Simulation summary

Within LAK on r2SCAN geometries, an O atom (bonded to 2 In, 1 Ga and 1 Zn at 1.87 to 2.31 Å) in amorphous In-Ga-Zn oxide (In:Ga:Zn = 1:1:2) (defect-free, quenched sample 6) (remark: such values missed their lab check; a learned potential made the glass) is found to have an oxygen-17 quadrupolar coupling C_Q of 3.05 MHz.
Within r2SCAN+rVV10, a gain peak (mostly the O-H stretch of hydrogen-bonded OH bonded to Si) in the infrared difference spectrum (after less before, reacting groups only, field normal to the surface, 20 cm-1 line width) of the step O-H* + O-MoCl4* → (O)2MoCl3* + HCl (earlier: MoCl5 binds at O-H and loses Cl as HCl) on amorphous SiO2 with 4.1 OH per nm² (1.5 nm² cell) (remark: not checked against measurements; one small patch, and a learned potential made the glass; the product may have lower forms) is found to have an IR intensity gained per cell (single-line equivalent at equal height) of 26 km/mol.
BC* on Al/Ir-terminated IrAl(110) was studied in rev-vdW-DF2, where its shortest B–Ir bond length between adsorbate and surface equals 2.00 Å, its shortest B–Al bond length between adsorbate and surface equals 2.23 Å, its shortest C–Ir bond length between adsorbate and surface equals 1.96 Å, its shortest C–Al bond length between adsorbate and surface equals 2.14 Å and its intramolecular B–C bond length of the adsorbed species equals 1.43 Å.
RhOCp adsorbed on Rh(111) was studied in rev-vdW-DF2 (remark: this method missed its lab check), where its formation energy ΔEf with respect to solid rhodium and gaseous CH4, H2O and H2 equals 5.56 eV.
Within DFT-r2SCAN, an O atom (bonded to 1 In, 1 Ga and 2 Zn; 3.30 Å from the defect) at interstitial H (charge -1; as a hydroxyl; nearest metals Ga at 2.4 Å, Ga at 2.5 Å, Zn at 2.6 Å, Zn at 2.7 Å and In at 2.8 Å) in amorphous In-Ga-Zn oxide (In:Ga:Zn = 1:3:2) (remark: not checked against measurements; a learned potential made the glass; metals trap two of the electrons, and in HSE06 such forms are almost never as stable as charge +1; without the cell's charged background, about 0.2 eV higher per unit of positive charge; with the core hole its sign may differ) is found to have an initial-state O 1s core-level shift (CLS) from the mean O binding energy in the defect-free film of -0.07 eV and an initial-state O 1s core-level shift (CLS) from the same atom's binding energy in the pristine structure of -0.31 eV.
Mg on Hf's site in a stack of monoclinic HfO2(010) between TiN(001) electrodes with 3.7 more O per nm² (3.2 Å from the electrode's outer plane at interface 1, in the monoclinic HfO2, at a site bonded to 6 O, 9.4×10¹³ per cm²) was studied in DFT-PBEsol (remark: one site in one model; only its sign was checked against measurements), where its ΔΦe, positive for increasing effective work function equals 0.18 eV.
Within r2SCAN+rVV10, Al substituting for Sc at the coincidence interface of Al3Sc(111) with two sheets of graphene (one antisite atom per 0.87 nm², matched at 3:16 surface cells, rotated by 30°, graphene strained by 1.8% and 1.8%) (remark: not checked against measurements; an idealized interface, with no sites tried inside the graphene) is found to have a solute binding energy at the most stable site relative to a substitutional site in bulk Al3Sc, negative if bound of -0.95 eV.
the surface reaction MoNCl4(ads) + H(ads) → MoNCl3(ads) + HCl(ads) on Mo/N-terminated β-Mo2N(001) was studied in RPBE//rev-vdW-DF2 (remark: the saddle is only one stage's, and another may be higher; DFT didn't follow the whole path; the saddle is mainly another motion than the bond's breaking), where its activation energy relative to the separately adsorbed reactants equals 3.01 eV.